First-principles data

| Compound | System | Theory | Remark | Arrhenius activation energy of desorption of the gaseous product (250 °C) [eV] | Log10 of the rate constant of desorption of the gaseous product in s⁻¹ (250 °C) |
|---|---|---|---|---|---|
| amorphous HfO2 with 6.7 × 10¹⁴ F atoms/cm² | reaction [C6H6N]H* + Ru(EtCp)2 → [C6H6N]Ru(EtCp)* + EtCpH (Ru(EtCp)2 = bis(ethylcyclopentadienyl)ruthenium) at a full inhibitor layer of aniline (bound by aniline → aniline*; 3.3 per nm²), less one molecule per cell,, at a gas pressure of 10 Pa, in a 1.19 nm² simulation cell | transition-state theory on optB88-vdW//r²SCAN+rVV10 | not checked against measurements; one patch of a glass that a learned potential made; other bonds change too; the slab has a lower form; with estimated vibrations | 1.04 | 8.3 |